With PBEsol, we obtain for intermetallic Hf5Cd4Al (P4/mmm) (+0.5% biaxial strain in the (001) plane) a density of electronic states g(E) within roughly 0.2 eV on either side of the Fermi level of 0.882 states/eV per atom, an elastic strain energy of 0.286 meV/atom and a mean in-plane stress (negative in compression) of 0.506 GPa.
Calculations on niobium selenide (Nb2Se) (P4/nmm) (-1% biaxial strain in the (001) plane) with SOGGA yield a density of electronic states g(E) within roughly 0.2 eV on either side of the Fermi level of 0.710 states/eV per atom.
Calculations on intermetallic Pt7Pd2 (P-62m) with MGGAC yield a density of electronic states g(E) within roughly 0.2 eV on either side of the Fermi level of 1.665 states/eV per atom.
Calculations on Ta3Mo5 (P4/mmm) with HSE06 yield a density of electronic states g(E) within roughly 0.2 eV on either side of the Fermi level of 0.396 states/eV per atom, an isotropic shear modulus μ (Hill approximation) of 103.7 GPa, a Hill Young's modulus E_H of 274.3 GPa, an elastic constant C11 of 473.0 GPa, an elastic constant C12 of 151.0 GPa and an elastic constant C13 of 159.4 GPa.
With r2SCAN, we obtain for Ta6Mo (I4/mmm) (-4.5% biaxial strain in the (110) plane) a density of electronic states g(E) within roughly 0.2 eV on either side of the Fermi level of 1.095 states/eV per atom, an elastic strain energy of 70.22 meV/atom and a mean in-plane stress (negative in compression) of -14.88 GPa.
With PBEsol, we obtain for NaCl-type zirconium monosulfide (remark: doubtful) a density of electronic states g(E) within roughly 0.2 eV on either side of the Fermi level of 0.678 states/eV per atom.
Calculations on NbRuCoPt (Pmmm) (+3% biaxial strain in the (001) plane) with SCAN yield a density of electronic states g(E) within roughly 0.2 eV on either side of the Fermi level of 0.688 states/eV per atom and an average Fermi velocity of 3.597 10⁵ m/s.
Calculations on intermetallic Ta5Nb4 (I4/mmm) with PBEsol yield a density of electronic states g(E) within roughly 0.2 eV on either side of the Fermi level of 1.351 states/eV per atom.
With r2SCAN, we obtain for L12 PtCu3 (+1% biaxial strain in the (110) plane) a density of electronic states g(E) within roughly 0.2 eV on either side of the Fermi level of 0.421 states/eV per atom, an elastic strain energy of 2.178 meV/atom and a mean in-plane stress (negative in compression) of 2.835 GPa.
Calculations on FePd3Ag (Cmcm) with r2SCAN yield a density of electronic states g(E) within roughly 0.2 eV on either side of the Fermi level of 0.480 states/eV per atom, a near-E_F spin polarization of -50.61 % and a highest spin magnetic moment among all atomic sites of 3.463 μB.
With r2SCAN, we obtain for intermetallic Ta2Sn (I4/mmm) a density of electronic states g(E) within roughly 0.2 eV on either side of the Fermi level of 0.384 states/eV per atom, an average Fermi velocity of 5.512 10⁵ m/s, an isotropic shear modulus μ (Hill approximation) of 91.04 GPa, a Hill Young's modulus E_H of 233.1 GPa, an elastic constant C11 of 260.2 GPa and an elastic constant C12 of 144.9 GPa.
Calculations on TaPt2S3Se3 (Cm) (+2.4% biaxial strain in the (100) plane) with rev-vdW-DF2 yield a density of electronic states g(E) within roughly 0.2 eV on either side of the Fermi level of 0.506 states/eV per atom, an elastic strain energy of 5.365 meV/atom and a mean in-plane stress (negative in compression) of 1.691 GPa.
Calculations on intermetallic NbNi (Pmma) (+2.4% uniaxial strain along [001], other dimensions held) with TM yield a density of electronic states g(E) within roughly 0.2 eV on either side of the Fermi level of 1.100 states/eV per atom and an average Fermi velocity of 2.908 10⁵ m/s.
Calculations on intermetallic Ag5Cu3 (P2/m) with r2SCAN+rVV10 yield a density of electronic states g(E) within roughly 0.2 eV on either side of the Fermi level of 0.296 states/eV per atom.
Calculations on ZrNbSe4 (P2/m) (-3% uniaxial strain along [001]) with GFN1-xTB (tight binding) (remark: doubtful: it relaxed to a cell whose proportions differ from the given one's by over 8%) yield a density of electronic states g(E) within roughly 0.2 eV on either side of the Fermi level of 1.209 states/eV per atom, an elastic strain energy of 3.607 meV/atom and a uniaxial tensile stress (negative in compression) of -1.933 GPa.
With r2SCAN, we obtain for intermetallic NbCo8 (I4/mmm) (on the lattice of NbRu8) a density of electronic states g(E) within roughly 0.2 eV on either side of the Fermi level of 0.980 states/eV per atom, a near-E_F spin polarization of -28.80 % and a highest spin magnetic moment among all atomic sites of 2.041 μB.
Calculations on scandium monotelluride (P6_3/mmc) (-0.75% biaxial strain in the (10-10) plane) with PBEsol yield a density of electronic states g(E) within roughly 0.2 eV on either side of the Fermi level of 0.528 states/eV per atom, an elastic strain energy of 0.932 meV/atom and a mean in-plane stress (negative in compression) of -0.723 GPa.
With AM05, we obtain for Fe5IrSi2 (P-4m2) a density of electronic states g(E) within roughly 0.2 eV on either side of the Fermi level of 0.553 states/eV per atom, a near-E_F spin polarization of -12.70 % and a highest spin magnetic moment among all atomic sites of 2.626 μB.
Calculations on intermetallic TlSnBi (R3m) with HSE06 yield a density of electronic states g(E) within roughly 0.2 eV on either side of the Fermi level of 0.305 states/eV per atom and an average Fermi velocity of 7.408 10⁵ m/s.
With LDA, we obtain for titanium molybdenum selenide (TiMoSe4) (Cmm2) (on the lattice of WMoSe4) a density of electronic states g(E) within roughly 0.2 eV on either side of the Fermi level of 0.625 states/eV per atom.
Calculations on yttrium cobalt silicide (YCo2Si2) (I4/mmm) with vdW-DF-C09 yield a density of electronic states g(E) within roughly 0.2 eV on either side of the Fermi level of 0.606 states/eV per atom.
Calculations on niobium chromium aluminum boride (Nb3CrAl2B2) (P3m1) with r2SCAN yield a density of electronic states g(E) within roughly 0.2 eV on either side of the Fermi level of 0.466 states/eV per atom.
With r2SCAN, we obtain for Co3AlCu2 (Amm2) a density of electronic states g(E) within roughly 0.2 eV on either side of the Fermi level of 0.630 states/eV per atom, a near-E_F spin polarization of -51.63 % and a highest spin magnetic moment among all atomic sites of 1.769 μB.
With HSE06, we obtain for Co3Pd2Fe3 (P3m1) a density of electronic states g(E) within roughly 0.2 eV on either side of the Fermi level of 0.343 states/eV per atom, a near-E_F spin polarization of -36.71 % and a highest spin magnetic moment among all atomic sites of 3.316 μB.